Computed values

3C-silicon carbide (F-43m, #216), point defect S_C, charge +2 by PBEsol (partly with r2SCAN force constants) + T-matrix (remark: not checked against measurements; the defect's scattering is probably a little low; a weak resonance can come from the cell's size) => phonon frequency at the scattering resonance 6.8 THz
(111) face of silicon whose topmost atoms each carry a single hydrogen atom, N atom (in C9H24HfN3; bonded to 2 C and Hf; one of 3 alike) of the adsorbed product of the step Si-H* + Hf(NEtMe)4 → Si-Hf(NEtMe)3* + HNEtMe, coverage 0.87 per nm² by r2SCAN ΔSCF on r2SCAN+rVV10 geometries (remark: not checked against measurements; the product may have lower forms) => N 1s core-level shift relative to N bonded to 2 C and one Hf in gas-phase Hf(NEtMe)4 0.21 eV, N 1s BE shift due to initial-state effects, relative to N coordinated by 2 C and Hf in gas-phase TEMAH 1.39 eV, N 1s final-state shift vs. N bonded to 2 C and Hf in TEMAHf vapor -1.18 eV
SiO2 on strained Si0.5Ge0.5(001) lattice-matched in plane to Si, O atom (bonded to 1 H at 0.96 Å and 1 Si at 1.61 Å with an angle of 121°; 5.3 Å into the amorphous SiO2 from the interface) in a stack by PBEsol ΔSCF on HSE06 geometries (remark: atoms' shifts narrowly missed their lab check; one small model of the interface; the alloy is an ordered stand-in) => O 1s XPS peak shift towards higher binding energy from the average position inside the amorphous SiO2 -0.24 eV, initial-state O 1s CLS (vs. a-SiO2 interior average) -0.59 eV, electronic relaxation contribution to the O 1s BE shift from the average over interior oxygen atoms of the amorphous SiO2 0.35 eV
a-InGaZnO4 at a low density of 5.53 g/cm³, O atom (bonded to 2 In and 1 Ga; 3.05 Å from the defect) at interstitial H (charge -1; as H on metal; nearest metals In at 1.8 Å, In at 2.0 Å, In at 3.3 Å, Zn at 3.4 Å and Ga at 3.4 Å) by r2SCAN (remark: such values missed their lab check; a learned potential made the glass; usually not the lowest form at this charge) => ¹⁷O quadrupole coupling constant (C_Q) 2.61 MHz, EFG asymmetry parameter η 0.76
N on O's site in amorphous Ga-Zn oxide (Ga:Zn = 1:1), at an O site originally bonded to Ga at 1.79 Å, Zn at 1.90 Å, Zn at 1.95 Å by HSE06 (remark: a learned potential made the glass; not checked against measurements, and a related check on crystals missed; one site in one model; includes a lasting rearrangement of the glass) => (+/-) charge transition level above the VBM 1.70 eV
the gas-phase reaction Co(C2Me2)(CO)2(NO) → Co(C2Me2)(CO)(NO) + CO, C2Me2: 2-butyne by a collision-limit estimate on ωB97M(2)//PBE0-D3(BJ) (remark: not checked against measurements; the functionals disagree widely) => log10 of an upper bound on the high-pressure rate constant in s⁻¹ at 200 °C 4.2, log10 of an upper bound on the high-pressure rate constant in s⁻¹ at 300 °C 6.4, log10 of an upper bound on the high-pressure rate constant in s⁻¹ at 400 °C 8.0
amorphous In-Ga-Zn oxide (In:Ga:Zn = 2:1:2), O atom (bonded to 2 In and 1 Ga; 2.67 Å from the defect) at an O vacancy (charge +2; the missing O was bonded to 2 In, 1 Ga and 1 Zn; nearest metals Zn at 1.9 Å, Ga at 2.0 Å, In at 2.4 Å, In at 2.6 Å and Ga at 3.3 Å) by HSE06 on r2SCAN geometries (remark: such values missed their lab check; a learned potential made the glass) => ¹⁷O quadrupole coupling constant (C_Q) 7.13 MHz
hydroxylated monoclinic HfO2(-111) surface (2.3 terminal OH/nm², 2.3 bridging OH/nm²), Hf atom (in HfI3; bonded to 3 I, and to 3 O of the surface) of reacted HfI4 (split into HfI3 (on Hf and O) and I (on Hf)), coverage 0.76 per nm² by r2SCAN ΔSCF on r2SCAN+rVV10 geometries (remark: not checked against measurements; other products may be lower; less sure for a transition metal in a compound) => Hf 4f7/2 XPS peak shift in binding energy, referenced to Hf with 4 bonded I neighbours in HfI4 vapour -1.42 eV, Hf 4f7/2 CLS in the initial-state approximation, relative to Hf bonded to 4 I in an isolated HfI4 molecule -0.70 eV, screening contribution to the Hf 4f7/2 binding energy shift with respect to Hf bound to 4 I atoms in gaseous HfI4 -0.72 eV
hafnium nitride (Fm-3m, #225), Ti diffusing by the vacancy mechanism, on Hf's site, paired with a vacancy of Hf by optB86b-vdW on r2SCAN geometries (remark: the same calculation in r2SCAN missed its lab check) => Q at fixed vacancy concentration 4.18 eV
NiAl(110) (clean surface), C atom (in C5MoO5; bonded to O and Mo; one of 5 alike) of reacted Mo(CO)6 (split into C5MoO5 (on Al and Ni) and CO (on Ni)), coverage 1.08 per nm² by RPBE ΔSCF on r2SCAN+rVV10 geometries (remark: not checked against measurements; other products may be lower) => C 1s core-level shift (work function of the adsorbate-free surface added) with respect to C bound to O and Mo in gaseous molybdenum hexacarbonyl -2.50 eV
clean C54-TiSi2(001) surface, reaction Mo(MeCp)(CO)2(NO) → O* + C8H7MoNO2* (Mo(MeCp)(CO)2(NO) = dicarbonyl(methylcyclopentadienyl)(nitrosyl)molybdenum), 1.57 nm² cell by RPBE//r2SCAN+rVV10 (remark: not checked against measurements; other bonds change too; the slab has a lower form) => ΔE, separated reactants → adsorbed products, annealed surface -4.03 eV
a-SiO2 (4.1 OH/nm²), band of the rock of CH3 bonded to C (mixed with the C-C stretch of CH2 bonded to C and Si; wag of CH2 bonded to C and Si; the higher in wavenumber of 2 such; one mode per cell) at the reacting site after the step O-H* + Si(nPr)Cl3 → O-Si(nPr)Cl2* + HCl, 1.5 nm² cell by rev-vdW-DF2 (remark: such values missed their lab check in r2SCAN+rVV10; one small patch, and a learned potential made the glass; the product may have lower forms) => band position (harmonic approximation) 1051 cm-1